r2SCAN on HSE06 geometries gives the (Sr$_\text{Hf}$–W$_\text{Hf}$) defect complex in monoclinic hafnium oxide (space group #14) (charge -2, spin 1, about C1 symmetry, nucleus: Hf with 7 O at 2.04 to 2.24 Å, 3.53 Å from the atom with the most spin) (remark: hardly checked against measurements for such a metal; the isotropic part lacks core polarization) an A$_{iso}$(¹⁷⁷Hf) of 4.01 MHz and a ¹⁷⁷Hf dipolar HFC A$_{dip}$ (A∥ = A$_{iso}$ + 2A_dip) of 0.19 MHz.